{"formula": "uncovered Ru(0001) substrate", "case": "one impact of a neutral 50 eV Ar atom, incident along the surface normal, impact point 0.1 Å from the centre of the widest gap among the topmost atoms, path 1.46 Å from one top Ru and 1.58 Å from another top Ru, substrate at 0 K", "xc": "r2SCAN molecular dynamics", "remark": "not checked against measurements; one trajectory, not a mean", "final count N_broken of broken slab bonds": 0.00}
{"formula": "fluorinated m-HfO2(-111) (18.3 F nm⁻²) after 2.3 nm⁻² O → 2 F exchanges", "case": "one impact of a neutral 25 eV Ar atom, 0° incidence, line of flight 1.32 Å from F located 1.0 Å above the top and 0.56 Å from Hf located 0.5 Å under the top, surface temperature 0 K", "xc": "r2SCAN molecular dynamics", "remark": "not checked against measurements; one trajectory, not a mean", "number of lost slab bonds between the atoms that remain, after relaxing": 1, "number of bonds formed in the slab between the remaining atoms after relaxation": 0.00}